Simulation summary

When BaAu<sub>3</sub>Si (Pm-3m) is calculated with PBEsol+D3, the density of states within about 0.2 eV of the Fermi level is 0.329 states/eV per atom.
When Zr<sub>2</sub>RuSi<sub>2</sub> (Immm) (uniaxial [001] strain of -0.5%) is calculated with DFT (r2SCAN), the density of states within about 0.2 eV of the Fermi level is 0.518 states/eV per atom, the energy relative to the unstrained cell is 0.370 meV/atom and the uniaxial stress, positive in tension is -1.449 GPa.
When CaZnCu (P4/nmm) is calculated with TM, the density of states within about 0.2 eV of the Fermi level is 0.496 states/eV per atom.
When InZr6Al (P4/mmm) is calculated with WC, the density of states within about 0.2 eV of the Fermi level is 0.775 states/eV per atom.
When Fe3NiCo2 (Cmmm) (on the lattice of Fe3PtCo2) is calculated with DFT (PBEsol), the density of states within about 0.2 eV of the Fermi level is 1.061 states/eV per atom, the spin polarisation near the Fermi level is -67.30 % and the largest spin moment on one atom is 2.683 μB.
When MoO<sub>2</sub>I<sub>2</sub> (C2/c) is calculated with DFT-LDA, the density of states within about 0.2 eV of the Fermi level is 0.219 states/eV per atom.
When ZrNbN<sub>2</sub> (P4/mmm) (+3.38% [110]/[001] shear strain) is calculated with WC, the density of states within about 0.2 eV of the Fermi level is 0.453 states/eV per atom and the mean Fermi velocity is 8.177 10⁵ m/s.
When NbAl (Cmmm) is calculated with rSCAN, the density of states within about 0.2 eV of the Fermi level is 0.410 states/eV per atom and the mean Fermi velocity is 5.927 10⁵ m/s.
We ran DFT (PBEsol) on Zr<sub>2</sub>AuZn (Pmm2) and found that its density of states within about 0.2 eV of the Fermi level is 0.922 states/eV per atom, its mean Fermi velocity is 2.981 10⁵ m/s, its shear modulus (Hill average) is 28.66 GPa, its Young's modulus (Hill average) is 79.77 GPa, its Drude plasma energy (mean over directions) is 3.971 eV and its resistivity times mean free path, ρλ (mean over directions) is 13.38 10⁻¹⁶ Ω m².
When HfZrTa<sub>2</sub>N<sub>4</sub> (Pmm2) is calculated with hybrid DFT (HSE06), the density of states within about 0.2 eV of the Fermi level is 0.215 states/eV per atom.
We ran DFT (PBEsol) on ZrNi2Si2 (I4/mmm) (at 10 GPa) and found that its density of states within about 0.2 eV of the Fermi level is 0.589 states/eV per atom.
We ran PBEsol+D3 on SrAg<sub>2</sub>Zn<sub>2</sub> (I4/mmm) and found that its density of states within about 0.2 eV of the Fermi level is 0.462 states/eV per atom.
We ran DFT-LDA on VIr3 (Pm-3m) and found that its density of states within about 0.2 eV of the Fermi level is 0.555 states/eV per atom and its mean Fermi velocity is 4.802 10⁵ m/s.
We ran MS-B86bl on SrPdAs (P6<sub>3</sub>/mmc) and found that its density of states within about 0.2 eV of the Fermi level is 0.607 states/eV per atom.
When CaMgZnAl (F-43m) (at 1.5 GPa) is calculated with DFT (PBEsol), the density of states within about 0.2 eV of the Fermi level is 0.299 states/eV per atom and the mean Fermi velocity is 9.257 10⁵ m/s.
When CoTe (P63/mmc) (on the lattice of CrTe) is calculated with DFT (r2SCAN), the density of states within about 0.2 eV of the Fermi level is 0.892 states/eV per atom, the mean Fermi velocity is 3.574 10⁵ m/s, the spin polarisation near the Fermi level is -17.65 % and the largest spin moment on one atom is 2.107 μB.